We ran r2SCAN meta-GGA on Nb3Sb(PO4)6 [Pc] and found that its electron density-of-states effective mass is 11 m_e, its conduction band effective density of states N_c at 300 K is 9.8e+20 per cm³, its energy separation to the next conduction band is 0.00 eV, its hole effective mass is 7.0 m_e, its m_dh* is 5.7 m_e and its valence-band effective DOS at 300 K is 3.4e+20 per cm³.
We ran HSE06 hybrid DFT on RbScGeTe3 [P2_1/m] and found that its theoretical direct band gap is 1.26 eV, its theoretical band gap in the presence of spin-orbit coupling is 1.06 eV and its theoretical spin-orbit-corrected direct band-gap energy is 1.07 eV.